Computed values

According to r²SCAN, Ga₄TeSe₃ in P6₃mc has an electronic part of the relative permittivity at the r²SCAN level of 7.32. According to Boltzmann equation in r2SCAN+U, FeV2O6 in C2/c has a proportion of κ_lat carried by intermode tunnelling at room temperature calculated with r2SCAN+U of 22.43 % and a r2SCAN+U average phonon linewidth-to-frequency ratio at room temperature of 4.2 %.